Calculations on a Si dangling bond (backed by three Si, a centre of the Pb family) (charge 0; spin moment 1 μB; 1.0 Å into the Si from the interface; nearest its centre are Si at 0.0 Å, Si at 2.3 Å and Si at 2.4 Å) in a stack of SiO2/Si(001) interface with PBEsol on HSE06 geometries (remark: atoms' shifts narrowly missed their lab check; one small model of the interface) yield a defect-induced Si 2p core-level binding-energy shift without final-state effects, for an individual atom 3.9 Å from the defect centre of 0.01 eV, a defect-induced O 1s core-level binding-energy shift without final-state effects, for an individual atom 3.9 Å from the defect centre of 0.00 eV, a defect-induced Si 2p core-level binding energy shift (initial-state approximation, mean of 2 atoms at 4.0 Å from the defect centre) of 0.00 eV, a defect-induced O 1s core-level binding-energy shift without final-state effects, for an individual atom 4.1 Å from the defect centre of -0.01 eV and a defect-induced O 1s core-level binding-energy shift without final-state effects, for an individual atom 4.2 Å from the defect centre of -0.01 eV. Calculations on C on O's site (1.4 Å outside the electrode's outer plane; nearest its centre are C at 0.0 Å, Si at 1.8 Å and Mo at 2.1 Å) in a stack of amorphous SiO2 between Mo(110) electrodes with 1.8 more O per nm² with PBEsol on r2SCAN geometries (remark: atoms' shifts narrowly missed their lab check; one small model of the interface; the stack has a lower, rebuilt form) yield a defect-induced Si 2p core-level binding-energy shift without final-state effects, for an individual atom 1.8 Å from the defect centre of -0.37 eV, a defect-induced Mo 3d XPS binding energy shift in the initial-state approximation for the one atom of the lower-valued of 2 types located 2.1 Å from the center of the defect of -0.08 eV, an initial-state Mo 3d BE shift due to the defect for the atom with the higher of 2 distinct values 2.1 Å from its center of 0.15 eV, a defect-induced Mo 3d core-level binding-energy shift without final-state effects, for an individual atom 2.2 Å from the defect centre of -0.30 eV, a defect-induced O 1s XPS binding energy shift in the initial-state approximation for the one atom of the lower-valued of 2 types located 2.9 Å from the center of the defect of -0.33 eV and an initial-state O 1s BE shift due to the defect for the atom with the higher of 2 distinct values 2.9 Å from its center of -0.25 eV. With PBEsol on HSE06 geometries, we obtain for an N vacancy (charge -1; 5.3 Å into the amorphous Si3N4 from the interface at the N face (000-1) of Al0.25Ga0.75N; nearest its centre are Si at 1.3 Å, Si at 1.8 Å and Si at 1.9 Å) in a stack of Al0.25Ga0.75N with Si3N4 films on its polar faces (remark: atoms' shifts narrowly missed their lab check; one small model of the interface) a defect-induced Si 2p core-level binding-energy shift without final-state effects, for an individual atom 1.3 Å from the defect centre of -1.11 eV, a defect-induced Si 2p core-level binding-energy shift without final-state effects, for an individual atom 1.8 Å from the defect centre of -1.53 eV, a defect-induced Si 2p core-level binding-energy shift without final-state effects, for an individual atom 1.9 Å from the defect centre of -1.19 eV, a defect-induced N 1s core-level binding-energy shift without final-state effects, for an individual atom 2.4 Å from the defect centre of -0.65 eV, a defect-induced N 1s core-level binding-energy shift without final-state effects, for an individual atom 2.6 Å from the defect centre of -0.71 eV and a defect-induced N 1s XPS binding energy shift in the initial-state approximation for the one atom of the lower-valued of 2 types located 2.7 Å from the center of the defect of -0.33 eV. Calculations on interstitial C (charge +1; spin moment 1 μB; 3.5 Å into the amorphous SiO2 from the interface; nearest its centre are C at 0.0 Å, O at 1.1 Å and O at 2.8 Å) in a stack of SiO2 on 4H-SiC(1-100) with PBEsol on HSE06 geometries (remark: atoms' shifts narrowly missed their lab check; one small model of the interface; atoms move off their sites) yield a defect-induced Si 2p core-level binding-energy shift without final-state effects, for an individual atom 3.8 Å from the defect centre of 0.30 eV, a defect-induced O 1s XPS binding energy shift in the initial-state approximation for the one atom of the lower-valued of 2 types located 3.9 Å from the center of the defect of 0.29 eV and an initial-state O 1s BE shift due to the defect for the atom with the higher of 2 distinct values 3.9 Å from its center of 0.72 eV. With PBEsol on HSE06 geometries, we obtain for an O vacancy (charge +2; 2.6 Å into the amorphous SiO2 from the SiO2/HfO2 interface nearest the channel's lower face; nearest its centre are Hf at 2.3 Å, O at 2.6 Å and O at 2.6 Å) in a stack of film of HfO2 on SiO2-covered Si(001) (remark: atoms' shifts narrowly missed their lab check; one small model of the interface; includes a wider rearrangement of the stack; atoms move off their sites) a defect-induced Si 2p XPS binding energy shift in the initial-state approximation for the one atom of the lower-valued of 2 types located 3.8 Å from the center of the defect of 0.41 eV, an initial-state Si 2p BE shift due to the defect for the atom with the higher of 2 distinct values 3.8 Å from its center of 0.66 eV, a defect-induced O 1s core-level binding-energy shift without final-state effects, for an individual atom 3.8 Å from the defect centre of 0.62 eV and a defect-induced Si 2p core-level binding-energy shift without final-state effects, for an individual atom 3.9 Å from the defect centre of 0.49 eV.